Calculated properties

r²SCAN run on Rb2Li6Pd [Fm-3m] finished: ΔE_f = 0.10 eV per atom
r²SCAN run on hexagonal La₂ZnGaI (lanthanum zinc gallium iodide) [P-6m2, hexagonal] finished: ΔE_f = -0.96 eV per atom